Simulation summary

formula & space group & case & functional & remark & result \\
\hline
reaction 2 Ir(C2H4)2Cp(g) + 9 AlH3(N(CH3)3)(g) → Ir2Al9(s) + 2 CpH(g) + 9 N(CH3)3(g) + 4 C2H4(g) + 25/2 H2(g) & - & - & optB88-vdW//rev-vdW-DF2 & this method missed its lab check, putting depositions too far uphill & reaction energy (electronic) -4.37 eV; reaction free energy at 200 °C with each gas at 1 bar -14.93 eV; reaction free energy at 300 °C with each gas at 1 bar -16.99 eV; reaction free energy at 400 °C with each gas at 1 bar -19.06 eV \\
gas-phase reaction MoHBr3 → MoBr2 + HBr & - & - & ωB97M(2)//PBE0-D3(BJ) & not checked against measurements & enthalpy of reaction at 298 K 202.5 kJ mol⁻¹ \\
Mo_2 on clean monoclinic HfO2(-111) & - & lowest form found, unreacted with the surface & HSE06+D3(BJ)//r²SCAN+rVV10 & the same calculation in r2SCAN+rVV10 missed its lab check; rests on an intact structure that is metastable against reacting with the surface & Eb/n relative to isolated adatoms (positive = attractive) 1.32 eV; single-atom removal energy, referenced to an isolated adatom on the surface 2.65 eV \\
H⁻ + ZrHCl2 dissociation channel of isolated ZrH2Cl2⁻ & - & - & ωB97M-V//ωB97X-D3(BJ) & not checked against measurements & D(0 K) 3.67 eV \\
β-Si3N4(0001) with 6.0 F and 6.0 NH per nm² & - & reaction Si* + F* + SiI4(g) → SiI* + SiFI3(g) at a top Si atom (originally bonded to 3 N and 1 F), 1.50 nm² cell & ωB97M-V//r²SCAN+rVV10 & not checked against measurements & ΔE of ligand uptake 0.26 eV \\
Cu & Fm-3m & free-standing 0.76 nm thick (110) film, 6 atomic layers, with 5.5 H atoms/nm² adsorbed in an ordered layer on the top face, 300 K, current along [1-10], by projection on atomic spheres & r²SCAN & - & proportion of the total ballistic conductance G_bal in atomic plane 6, counting from the top 16.1 % \\
an isolated pair of neutral Ni and In atoms & - & lowest electronic state found, spin-unrestricted & scalar-relativistic ωB97M-V & unlike r2SCAN's & net number of unpaired electrons at 0.35 Å 1; net number of unpaired electrons at 0.5 Å 1 \\
monoclinic (P21/c) Hf0.5Zr0.5O2 with Ce on 6.25% of the cation sites & - & stress-free, one quasi-random Hf15Zr15Ce2O64 cell & LDA & - & orientationally averaged static dielectric constant, clamped cell 19.3; lowest eigenvalue of the clamped static dielectric tensor 16.0; intermediate principal static κ at fixed strain 19.9; ε_max^S (static, largest principal value) 22.0 \\